At the ωB97M-V//PBE0-D3(BJ) level, the gas-phase reaction Zn(allyl)2 → Zn(allyl) + allyl (remark: not checked against measurements) shows a reaction enthalpy for bond cleavage at 298 K of 230.5 kJ/mol, a free energy change ΔG for the reaction at 298 K, 1 bar of 178 kJ/mol, a free energy change ΔG for the reaction at 500 K, 1 bar of 140 kJ/mol and a free energy change ΔG for the reaction at 700 K, 1 bar of 102 kJ/mol.